PBEsol predicts that interstitial H in wurtzite BeO (space group P63mc) (charge -1) has a shortest H–Be distance around H (×3) of 1.45 angstrom, a longitudinal force constant ΦL(H–Be) for the 3 Be atoms nearest to H of 3.7 eV/Å², a shortest H–O distance around H (×3) of 2.00 angstrom, a longitudinal force constant ΦL(H–O) for the 3 O atoms nearest to H of 4.6 eV/Å², a distance from H to each of its 4th through 6th closest O neighbors of 2.04 angstrom and a H–O stretching force constant for the 4th to 6th nearest O atoms of 5.0 eV/Å².